Calculated properties

When a surface Zr atom (bonded to 6 O; 1.2 Å below the surface's top heavy atom; one of 4 alike) of hydroxylated m-ZrO2(001) slab with 7.5 bridge-bonded OH per nm² of surface is calculated with r2SCAN ΔSCF on r2SCAN+rVV10 geometries (remark: its lab check passed, but had no case like this; less sure for a transition metal in a compound), the Zr 3d5/2 chemical shift referenced to the substrate's own Zr 3d5/2 line is -0.04 eV, the Zr 3d5/2 CLS in the initial-state approximation, relative to the substrate peak is -0.30 eV and the final-state term of ΔEB(Zr 3d5/2) relative to the substrate peak is 0.26 eV.